DFT results

When a single Mo adatom on one pseudomorphic layer of Ru grown on Cu(111) is calculated with PBEsol (remark: not checked against measurements; a lower route may have been missed; the adatom is partly embedded, or the surface buckles under it; the added element's arrangement is assumed), the adatom migration barrier for hopping in the most favorable direction is 0.618 eV.

When a single Cu adatom on W(100) is calculated with r2SCAN+rVV10 (remark: this method missed its lab check on barriers; the slab's magnetism may be an artefact), the adatom migration barrier for hopping in the most favorable direction is 0.760 eV and the activation energy for adatom hopping in the second easiest direction is 0.814 eV.

When a Ni monomer on Ta(110) is calculated with RPBE (remark: the same calculation in r2SCAN+rVV10 missed its lab check on barriers), the adatom migration barrier for hopping in the most favorable direction is 0.465 eV.

We ran r2SCAN+rVV10 on a Cu monomer on Ir(100) (remark: this method missed its lab check on barriers) and found that its adatom migration barrier for hopping in the most favorable direction is 0.722 eV.

When a single Co adatom on one pseudomorphic layer of Cu grown on Ru(0001) is calculated with r2SCAN+rVV10 (remark: not checked against measurements; the added element's arrangement is assumed), the adatom migration barrier for hopping in the most favorable direction is 0.073 eV.

When a single Ru adatom on Mo(110) with both in-plane lattice constants reduced by 3% is calculated with PBEsol (remark: not checked against measurements), the adatom migration barrier for hopping in the most favorable direction is 0.781 eV.